With DFT-r2SCAN, we obtain for the Zr_{Y} defect in Mg2Y [I41/amd] (1 in 8) a lattice constant a of 4.755 Å, a lattice parameter c of 27.30 Å, an average nearest-neighbor distance at the 12-coordinate dopant site of 3.254 Å and a relative change in volume per atom of -2.051 %. Calculations on the (110) facet of RuRh4Al5 [P4/mmm] (6.3 Å film) with HSE12 yield an average DOS within approximately ±0.2 eV of the Fermi level of 0.223 states/eV per atom. Calculations on the F_{O} defect (2-fold site) in MnHfAs2O8 [I-4m2] (1 in 24) with DFT-PBEsol (remark: not the ground state) yield a net μ_spin per cell of 14 μB and a max. atomic spin moment ms of 4.128 μB. Calculations on PtNb2S4Se2 [C2/m] with r2SCAN+D3(BJ) yield a volume of 20.1 A^3/atom. With vdW-DF3-opt1, we obtain for Pd3Te4 [Fd-3m] (remark: doubtful: it includes the strain energy of another functional's geometry) an E_f of -0.25 eV/atom. With DFT-PBEsol, we obtain for HgZn4SeTe4 [R3m] (remark: without LO-TO splitting) a highest-frequency Γ mode without LO–TO splitting of 217 1/cm. With DFT-PBEsol, we obtain for CrFeCoGa [F-43m] a C12 of 209.0 GPa, a C44 of 125.9 GPa, a max. atomic spin moment ms of 1.444 μB and a Poisson's ratio (Hill) of 0.371. Calculations on the B_{C} defect in Si3CGe2 [C2221] (1 in 4) with DFT-r2SCAN yield a ΔE_sub of 0.05 eV. Calculations on BaSrPdAl [R3m] with DFT-HSE06 yield a theoretical bandgap of 0.00 eV. Calculations on Ti2Au2AlGa3 [Fmmm] with RPA@r2SCAN yield an E_f of -0.43 eV/atom. With B1WC, we obtain for Mg4Si3GeP2As6 [P1] (remark: doubtful: it includes the strain energy of another functional's geometry) a mixing enthalpy with respect to C2 Mg2Si2PAs3 and C2 Mg2Ge2PAs3 of 0.135 meV/atom. With DFT-r2SCAN, we obtain for the W_{Mn} defect in MnGa4 [R-3m] (1 in 6) an average DOS within approximately ±0.4 eV of the Fermi level of 0.230 states/eV per atom, a spin polarization near EF of 5.82 %, a net μ_spin per cell of 1.165 μB and a max. atomic spin moment ms of 1.977 μB. Calculations on a neutral Nb vacancy (next to 4 Nb and 4 W) in Nb5W [Cmmm] (24-atom cell) with OFR2 yield an average DOS within approximately ±0.4 eV of the Fermi level of 1.193 states/eV per atom. Calculations on the Cd_{In} defect (site 3 of 5) in In5GaP2Sb4 [P1] (1 in 10) with DFT-PBEsol yield a ΔE_sub of 0.47 eV. Calculations on the Vac_{V}× defect in VTa2NbC4 [R3m] (32-atom cell) with DFT-r2SCAN yield an average nearest-neighbor outward relaxation at the defect site of 0.051 Å and a maximum host-atom displacement Δr_max of 0.114 Å. With DFT-HSE06, we obtain for the Fe_{Sn}× defect in FeZnSnO4 [Imma] (28-atom cell, from the pure elements) (remark: doubtful: it includes the strain energy of another functional's geometry) an E_form of -0.07 eV. With DFT-r2SCAN, we obtain for the (100) surface of Y2HfGa2 [P4/mbm] (10.9 Å film) an average DOS within approximately ±0.2 eV of the Fermi level of 0.957 states/eV per atom. Calculations on the (010) facet of LaIrIn2 [Cmcm] (10.2 Å film) with DFT-HSE06 yield an average DOS within approximately ±0.2 eV of the Fermi level of 0.497 states/eV per atom. With MS1, we obtain for the Br_{O} defect (next to 1 V) in cubic zirconium pyrovanadate [Pa-3] (1 in 28) (remark: doubtful: it includes the strain energy of another functional's geometry) a ΔE_sub of 2.62 eV. With DFT-HSE06, we obtain for a (100) film of Nb8V2Mo (about 8 Å thick (on the ordered crystal's own axes), with Ta for the outermost V) an average DOS within approximately ±0.2 eV of the Fermi level of 0.768 states/eV per atom. Calculations on the (100) facet of Ag2TlAsS4 [I222] (10.0 Å film) with DFT-r2SCAN (remark: doubtful: the cells may differ in a second way, such as a distortion that only some of them made, so their differences needn't come from the stated change) yield an EA of 4.13 eV. With DFT-PBEsol, we obtain for the (001) facet of ullmannite-type IrBiTe (13.0 Å film) a surface energy per unit area of 1.00 J/m2. Calculations on an ultrathin sheet of CaBi2O4 [R-3m] (2 layers) with r2SCAN+rVV10 yield a cleavage energy of 0.28 J/m2. Calculations on the (100) surface of Co2PtSi2 [P4/mbm] (13.2 Å film) with DFT-HSE06 (remark: doubtful: a missing or small moment may come from starting with too little spin, or none) yield an average DOS within approximately ±0.2 eV of the Fermi level of 0.465 states/eV per atom.